First-principles data

We ran DFT-r2SCAN on a (110)-oriented surface of V5W4Cr intermetallic [P4/mmm] (film 6.4 angstroms in thickness) and found that its ⟨dNN⟩ is 2.572 Å, its film thickness t from the outermost nuclear positions is 4.302 Å and its shortest interatomic contact is 2.433 Å.
When a 2D sheet of F3OV [P21/c] (1L) is calculated with r²SCAN+D3(BJ), the ⟨dNN⟩ is 1.701 Å, the separation of the outermost nuclei along the surface normal is 4.231 Å, the lattice constant a is 4.706 Å and the lattice constant b is 9.222 Å.